| Crystal | Symmetry | Case | Method | Remark | Result |
|---|---|---|---|---|---|
| TaRu7 | P-6m2 | temperature: 1600 | PET-MAD | - | maximum minus minimum axial CTE (300–1600 K, uMLIP MD) 2.0 ppm/K |
| SrNi4O8 | R-3m | - | HSE06, on the structure from r2SCAN+U | - | ε_inf 5.83 |
| Zr5Si2Bi2 | Cmce | - | r²SCAN | - | bulk modulus B 108 GPa |
| HgCd3S4 | P-43m | H interstitial | the study of a defect (r2SCAN+rVV10, against HSE06's band edges) | - | formation energy of the defect with the Fermi level at mid-gap, under growth conditions that favour it 0.91 eV |
| GdSc2N3 | P-3m1 | - | r²SCAN | - | bulk modulus B 190 GPa |
| Ga2As2Te5 | P-3m1 | - | rev-vdW-DF2 | - | V/N 27.2 A^3/atom |
| KNd2CuS4 | Cmcm | - | DD-r2SCANH | 4f levels left out | E_g^dir − E_g (DD-r2SCANH) 0.12 eV |
| Er3Mn2Co7 | R-3m | - | r²SCAN | - | rigidity modulus 36 GPa; Young's modulus (Y) 99 GPa |